{"formula": "Sn2Pt2S3Se5", "sg": "Pm", "case": "sheet, 1 layer", "xc": "HSE06@PBE", "remark": "doubtful", "ionization potential [eV]": 6.38}